{"formula": "HfTi3Ru4", "sg": "Pmmm", "xc": "r²SCAN", "states at the Fermi level per eV per atom of its element (Hf 5d)": 0.15, "states at the Fermi level per eV per atom of its element (Ti 3d)": 0.27, "states at the Fermi level per eV per atom of its element (Ru 4d)": 0.11}
{"formula": "KHgSbS3", "sg": "No. 15", "xc": "r2SCAN+rVV10", "electron mass (at 16° from the normal to the ab plane) [m_e]": 0.28, "electron mass (at 16° from a) [m_e]": 0.86, "electron mass (along b) [m_e]": 3.0}
{"formula": "Rb2Zr3OF12", "sg": "No. 166", "xc": "r²SCAN", "mean Bader basin volume (Rb) [Å³]": 25.5, "mean Bader basin volume (Zr) [Å³]": 9.4, "mean Bader basin volume (O) [Å³]": 12.9, "mean Bader basin volume (F) [Å³]": 13.7}
{"formula": "ScPd8Cu2", "sg": "No. 12", "xc": "r²SCAN", "mean Bader charge (Sc) [e]": 1.67, "mean Bader charge (Pd) [e]": -0.27, "mean Bader charge (Cu) [e]": 0.26}
{"formula": "Li2ZnSn2", "sg": "No. 141", "xc": "r²SCAN", "mean Bader charge (Li) [e]": 0.87, "mean Bader charge (Zn) [e]": -0.37, "mean Bader charge (Sn) [e]": -0.69}
{"formula": "La2AgAl7", "sg": "No. 115", "xc": "r²SCAN", "energy of formation [eV/atom]": -0.42}
{"formula": "RbCaFe4As4", "sg": "P4/mmm", "xc": "r²SCAN", "bulk modulus [GPa]": 47}
{"formula": "CsCu3TiS4", "sg": "No. 11", "xc": "r²SCAN", "quadrupole coupling size (Ti) [MHz]": 10.4, "highest NQR line (Ti) [MHz]": 2.23}
{"formula": "Zr2TaGe2", "sg": "No. 127", "xc": "r²SCAN", "electrons per atom (filled shells, Zr 4d)": 3.2, "band centre from the Fermi level (filled shells, Zr 4d) [eV]": -2.12, "electrons per atom (filled shells, Ta 5d)": 4.0, "band centre from the Fermi level (filled shells, Ta 5d) [eV]": -1.62, "electrons per atom (filled shells, Ge 4s)": 1.3, "band centre from the Fermi level (filled shells, Ge 4s) [eV]": -9.35}
{"formula": "Fr2RbScBr6", "sg": "No. 225", "xc": "r2SCAN+rVV10", "mean electron mass [m_e]": 3.10}
{"formula": "Y6MnAl2", "sg": "No. 189", "xc": "r²SCAN", "electrons per atom (filled shells, Y 4d)": 2.0, "band centre from the Fermi level (filled shells, Y 4d) [eV]": -1.26, "electrons per atom (filled shells, Mn 3d)": 5.5, "band centre from the Fermi level (filled shells, Mn 3d) [eV]": -3.38, "electrons per atom (filled shells, Al 3p)": 2.5, "band centre from the Fermi level (filled shells, Al 3p) [eV]": -1.38}
{"formula": "Rb2CaCd2S4", "sg": "No. 12", "xc": "r2SCAN+rVV10 shifted to the HSE06 gap", "refractive index at 589 nm (along c)": 2.15, "refractive index at 589 nm (along b)": 2.19, "refractive index at 589 nm (perpendicular to the bc plane)": 2.22}
{"formula": "C6H7K2NO9S", "sg": "No. 2", "xc": "r2SCAN+rVV10", "nearest neighbours (O–H) [Å]": 0.97, "nearest neighbours (C–H) [Å]": 1.08, "nearest neighbours (O–N) [Å]": 1.25, "nearest neighbours (C–O) [Å]": 1.27, "nearest neighbours (C–N) [Å]": 1.40, "nearest neighbours (O–S) [Å]": 1.45}
{"formula": "Ca2La2Sb2N", "sg": "I4/mmm", "xc": "r2SCAN+rVV10", "nearest neighbours (Ca–N) [Å]": 2.39, "nearest neighbours (La–N) [Å]": 2.59, "nearest neighbours (Ca–Sb) [Å]": 3.30}
{"formula": "Pt7ZnGe2", "sg": "No. 139", "xc": "r²SCAN", "energy of formation [eV/atom]": -0.40}
{"formula": "Tl2HfI2Br4", "sg": "No. 12", "xc": "r2SCAN+rVV10", "distance to the next valence band [eV]": 0.10}
{"formula": "Na2Cu2ThS4", "sg": "No. 12", "xc": "r2SCAN + SOC", "valence spin splitting [meV]": 0.00, "valence spin splitting coefficient α [eV Å]": 0.00, "conduction spin splitting [meV]": 0.00, "conduction spin splitting coefficient α [eV Å]": 0.00}
{"formula": "ZrFe4P2", "sg": "No. 136", "xc": "r²SCAN", "unscreened plasma energy of free electrons [eV]": 3.09, "least unscreened plasma energy over polarisations [eV]": 2.84, "sunlight absorbed by an opaque piece [%]": 43, "daylight through a 10 nm film [%]": 24, "mean interband ε2 from 800 to 2500 nm": 39}
{"formula": "CdTeAt", "sg": "No. 12", "xc": "r2SCAN+rVV10", "electron mass (at 8° from [101]) [m_e]": 0.12, "electron mass (at 20° from [10−1]) [m_e]": 0.33, "electron mass (along b) [m_e]": 0.38}
{"formula": "double perovskite Sr2YbNbO6", "xc": "r²SCAN", "hydrostatic bulk modulus [GPa]": 153}
{"formula": "Cs2InSbI6", "sg": "R-3", "xc": "r2SCAN+rVV10", "mean Bader charge (Cs) [e]": 0.86, "mean Bader charge (In) [e]": 0.71, "mean Bader charge (Sb) [e]": 0.93, "mean Bader charge (I) [e]": -0.56}
{"formula": "RbGaBr3", "sg": "No. 14", "xc": "r2SCAN+rVV10", "nearest neighbours (Ga–Br) [Å]": 2.38, "nearest neighbours (Ga–Ga) [Å]": 2.38, "nearest neighbours (Rb–Br) [Å]": 3.42}
{"formula": "K2TiSi6O15", "sg": "No. 9", "xc": "r²SCAN", "energy of formation [eV/atom]": -2.99}
{"formula": "Nb3SeI6Cl", "sg": "P3m1", "xc": "r2SCAN+rVV10", "electrons per atom (filled shells, Nb 4d)": 4.1, "band centre from the valence band top (filled shells, Nb 4d) [eV]": -2.16, "electrons per atom (filled shells, Se 4p)": 4.2, "band centre from the valence band top (filled shells, Se 4p) [eV]": -2.97, "electrons per atom (filled shells, I 5p)": 5.1, "band centre from the valence band top (filled shells, I 5p) [eV]": -2.92}